At the r2SCAN + Landauer transport level, the F-decorated Σ9 (221)[1-10] symmetric tilt grain boundary in fcc Ir (dopant on Ir site, 1.13 dopant atoms/nm²) (remark: this method missed its lab check on pure metals' clean boundaries; may not be converged) shows an additional specific resistance due to the solute of 0.020 fΩ m², an area-normalized resistance of 0.654 fΩ m², a mean reflection coefficient for electrons of 56.2 % and a Landauer conductance per unit area of 0.8582 ×10¹⁵ S/m².
According to binary-encounter-Bethe (BEB) theory on G0W0 levels//ωB97X-D3(BJ), gaseous AlCl(AsH3) (name: (arsine)chloroaluminium) (remark: not checked against measurements) has a total electron ionization cross section at 10 eV of 0.447 Å², a total electron ionization cross section at 12 eV of 1.35 Å², a total electron ionization cross section at 15 eV of 3.58 Å², a total electron ionization cross section at 20 eV of 6.99 Å², a total electron ionization cross section at 30 eV of 10.8 Å² and a total electron ionization cross section at 50 eV of 13.0 Å².